Simulation summary

Crystal & Case & Method & Remark & Result \\
\hline
amorphous Si$_{3}$N$_{4}$ surface with 4.3 F/nm² and 4.3 NH/nm² & etch step (*N)2(*NH)SiF + HF(g) + NH3(g) → (*N)2SiF2···*NH2 + NH3(g) (HF adding across the Si-N back bond (to *NH), with NH3 as the proton's relay), the Si of the starting SiFN₃ unit, with bonds of 1.59 Å to F and 1.69, 1.80, 1.84 Å to N, 1.16 nm² cell & HSE06-D3(BJ)//r²SCAN+rVV10 & r2SCAN+rVV10 missed its lab check on barriers; its edge-sharing tetrahedra may be unusually reactive; one patch of a glass that a learned potential made; one site of one small amorphous model; other bonds change too; the surface is metastable, as it has a lower form & E$_{act}$ (adsorbed reactants → TS) 0.61 eV; barrier height relative to the separated reactants -0.77 eV; activation energy of the reverse reaction starting from the adsorbed products 2.63 eV; effective activation energy E$_{a}$,eff (largest rise from any state to any subsequent state, desorption included) 0.71 eV \\
α-cristobalite SiO$_{2}$(101) with single silanols (one OH per surface Si) at 4.9 per nm² & reaction O-Ni(acac)* + H2O + H2O → O-Ni(OH)* + Hacac + H2O (co-reactant's ligand exchange; following O-H* + Ni(acac)2 → O-Ni(acac)* + Hacac; the grafted Ni is bonded to one O and one OH of the surface), surface cell area 1.63 nm² & ωB97M-V//r²SCAN+rVV10 & r2SCAN+rVV10 missed its lab check on barriers; no saddle was found & barrier height referenced to the adsorbed state 2.86 eV \\
Si(111):OH (one OH bound to each first-layer Si) & etch step (*Si)3Si(OH) + H2O(g) → (*Si)2Si(OH)2 + *SiH (H2O breaking the Si-Si back bond), 1.15 nm² supercell & r²SCAN+rVV10 & this method missed its lab check on barriers & E$_{act}$ (adsorbed reactants → TS) 1.89 eV; barrier height relative to the separated reactants 1.05 eV; reverse activation barrier 1.56 eV \\
Ge(100)-(2×1):H with one H per dimer atom & etch step F2(g) → F (on a further Ge and a further Ge) + F (on the site's neighbour Ge), with the surface's Ge-Ge parted (the first reaction of F2 near the Ge-Ge back bond of (*Ge)2(*GeH)GeF), 1.28 nm² supercell & r²SCAN+rVV10 & this method missed its lab check on barriers; another bond may react more easily; no saddle was found & activation energy barrier with the start of the path taken as zero 0.00 eV \\